Within LDA, GaAlP2 (No. 166) (+3% biaxial strain in (0001), no Poisson relaxation) is found to have an E_strained − E_unstrained of 21.06 meV atom⁻¹ and a mean in-plane normal stress in the tension-positive convention of 5.248 GPa. Within r²SCAN+D3(BJ), W4S3Se5 (No. 156) (+1.2% biaxial strain parallel to (0001)) (remark: without LO-TO splitting) is found to have an ω_max(Γ) of 417 cm⁻¹. Zn2CdSe2Te (No. 36) was studied in r²SCAN, where its average volume per atom equals 26.4 Å^3/atom. Y2NbVO8 (No. 119) was studied in PET-MAD-S 1.6 (machine-learned potential), where its K0 equals 132 GPa. Na2LaBiTeS3 (No. 6) was studied in GGA-PBEsol, where its average volume per atom equals 26.2 Å^3/atom. monoclinic NiTi (+1.2% shear, axes [100] and [010]) was studied in HSE06, where its frequency of the lowest Γ-point optical mode (negative values denote imaginary frequencies) equals 162.2 cm⁻¹. Within MS-PBEl, Hf3Ti2In (No. 65) (at 3 GPa) is found to have an average volume per atom of 19.6 Å^3/atom. Zr5C2N3 (No. 187) was studied in r²SCAN, where its phonon-limited in-plane resistivity ρab at 300 K equals 83.97 μΩ·cm, its ρc (phonon-limited, 300 K) equals 39.65 μΩ·cm, its electron-phonon coupling strength λ equals 0.764 and its electron mean free path at 300 K equals 2.989 nm. Within HSE06, ZrTiSi2 (No. 38) is found to have a frequency of the lowest Γ-point optical mode (negative values denote imaginary frequencies) of 178.2 cm⁻¹. Cu2PbTe3 (No. 44) was studied in HSE06, where its average volume per atom equals 29.9 Å^3/atom. In2AlGaTe4 (No. 121) was studied in HSE06, where its theoretical lowest direct bandgap equals 0.288 eV. TaAl (Cmcm) was studied in WC (remark: doubtful), where its avg. Fermi velocity vF equals 4.897 10⁵ m/s.